Computed values

The etch step (*CH2)Si(CH3)3 + HF(g) → *CH3 + SiF(CH3)3(g) (HF breaking the last Si-C back bond) on single-silanol-terminated (101) surface of α-cristobalite SiO$_2$ with a hydroxyl density of 4.9 nm⁻² (1.63 nm² cell) was studied in HSE06-D3(BJ)//r2SCAN+rVV10 with a ωB97M-V cluster correction (remark: r2SCAN+rVV10 missed its lab check on barriers), where its activation barrier (from the adsorbed state) equals 1.48 eV, its transition-state energy (relative to the separated reactants) equals 0.86 eV and its reverse barrier (from the adsorbed products) equals 2.70 eV. The reaction O-Sn(OMe)3* + H2O → O-Sn(OH)(OMe)2* + MeOH (co-reactant's ligand exchange; following O-H* + Sn(OMe)4 → O-Sn(OMe)3* + MeOH; the grafted Sn is bonded to two O and one OH of the surface) on hydroxylated β-Ga2O3(010), with 5.8 terminal OH and 5.8 bridging OH per nm² (1.37 nm² cell) was studied in ωB97M-V//r2SCAN+rVV10 (remark: r2SCAN+rVV10 missed its lab check on barriers), where its activation barrier (from the adsorbed state) equals 1.26 eV, its transition-state energy (relative to the separated reactants) equals 0.60 eV and its reverse barrier (from the adsorbed products) equals 1.00 eV. Within rev-vdW-DF2//r2SCAN+rVV10, the reaction Ta(NMe2)5 → Ta(NMe2)4* + NMe2* (dissociative adsorption) on adsorbate-free monoclinic HfO$_2$($\bar{1}$11) (1.31 nm² cell) (remark: r2SCAN+rVV10 missed its lab check on barriers; a higher saddle may lie on the way; a lower path may exist) is found to have an activation barrier (from the adsorbed state) of 1.37 eV, a transition-state energy (relative to the separated reactants) of -0.30 eV, a reverse barrier of 1.34 eV and an overall barrier (largest rise from any state to a later one) of 1.37 eV. The reaction Si2H6(g) → Si2H5* + H* (dissociative adsorption; Si2H5 goes to the P atom and H to the Ge atom) at the two atoms of one dimer (bare Ge and bare P) on clean Ge(001) 2×1 (2.56 nm² cell) was studied in rev-vdW-DF2//r2SCAN+rVV10 (remark: r2SCAN+rVV10 missed its lab check on barriers), where its activation barrier (from the adsorbed state) equals 0.43 eV, its transition-state energy (relative to the separated reactants) equals 0.00 eV, its reverse barrier equals 1.28 eV and its overall barrier (largest rise from any state to a later one) equals 0.43 eV.